{"compound": "monoclinic HfO2", "space_group": "P21/c", "system": "vacancy of Hf next to a vacancy of O, on the O site with 3 Hf neighbours at a mean 2.08 Å, net spin 2 μB at charge +2 and 1 μB at charge +1", "method": "DFT-HSE06", "ΔQ in the one-dimensional configuration coordinate diagram (+2/+1) [amu^½ Å]": 3.18, "largest atomic displacement between the +2 and +1 charge states [Å]": 0.19}
{"compound": "4H-carborundum", "space_group": "No. 186", "system": "Va(C)-P(C), C h site and C k site, spin polarization 1 μB at q=+2, 0 μB at q=+1, metastable atomic arrangement at q=+2", "method": "DD-r2SCAN", "ΔQ in the one-dimensional configuration coordinate diagram (+2/+1) [amu^½ Å]": 1.70, "largest atomic displacement between the +2 and +1 charge states [Å]": 0.18}